{"formula": "LaScAl2O6", "sg": "P21/c", "xc": "PBE", "mean distance d_avg of the 4 nearest atoms from the La site [Å]": 2.368}